Computed values

InAl2ScO6 in Cm by DFT-PBEsol (remark: doubtful) → hole mass (harmonic mean over directions) 1.763 m_e
AlInCu2O4 in Pnnm by revPBE (remark: doubtful) → hole mass (harmonic mean over directions) 3.108 m_e
InBi2GaO6 in R3 by PBE+D3(BJ) → hole mass (harmonic mean over directions) 2.813 m_e
CuI in P3m1, two-dimensional structure, number of layers: 3 by DFT (LDA) → hole mass (harmonic mean over directions) 0.522 m_e
Al4GaInN6 in Cm by rSCAN (remark: doubtful) → hole mass (harmonic mean over directions) 0.930 m_e
3R-WS2 in R3m, sheet, 1 layer by SCAN → hole mass (harmonic mean over directions) 0.384 m_e
Al8In2P5Sb4As in Cm by DFT-PBE → hole mass (harmonic mean over directions) 0.290 m_e, energy of mixing from In2Al8P5Sb5 and In2Al8P5As5 in the Cm structure 6.309 meV/atom
Sb4Se3Te3 in Pm, two-dimensional structure, 1 monolayer by r²SCAN+D4 → hole mass (harmonic mean over directions) 0.470 m_e
InGa2Al3P6 in Cm by DFT-PBEsol → hole mass (harmonic mean over directions) 0.267 m_e
NaLiTa2O6 in R3 by AM05 → hole mass (harmonic mean over directions) 2.490 m_e
SiGe3O8 in P3 by AM05 → hole mass (harmonic mean over directions) 2.383 m_e
Sc2LiNaF8 in P2/m by DFT-PBE (remark: doubtful) → hole mass (harmonic mean over directions) 2.797 m_e
In3Se2S in Cm, two-dimensional structure, 1 monolayer by PBE+D3(BJ) (remark: doubtful) → hole mass (harmonic mean over directions) 4.125 m_e
GaSc2PO7 in Cm by DFT (LDA) → hole mass (harmonic mean over directions) 2.610 m_e
GaAlAs2 in Cm by DFT-PBEsol → hole mass (harmonic mean over directions) 0.142 m_e
In2TeSe in R3m, two-dimensional structure, number of layers: 3 by PBE+D4 → hole mass (harmonic mean over directions) 1.250 m_e
Sn3ZnO4 in I4mm by GLLB-SC → hole mass (harmonic mean over directions) 1.010 m_e
Sb2Se2Te in R-3m, two-dimensional structure, 1 monolayer by PBE+D3 → hole mass (harmonic mean over directions) 0.664 m_e
MoW3S8 in R3m by r²SCAN+D3(BJ) → hole mass (harmonic mean over directions) 0.666 m_e
SnAl2PbO6 in R3 by DFT (LDA) → hole mass (harmonic mean over directions) 1.783 m_e
In4Ga2Se5S in Cm by r²SCAN+D4 → hole mass (harmonic mean over directions) 0.239 m_e
Ti3PbBa2O9 in P3m1 by TASK (remark: doubtful) → hole mass (harmonic mean over directions) 1.650 m_e
2H-MoTe2 in P6_3/mmc, two-dimensional structure, 1 monolayer by rVV10 → hole mass (harmonic mean over directions) 0.703 m_e
BiSbTe3 in R3m, two-dimensional structure, number of layers: 2 by SCAN → hole mass (harmonic mean over directions) 0.186 m_e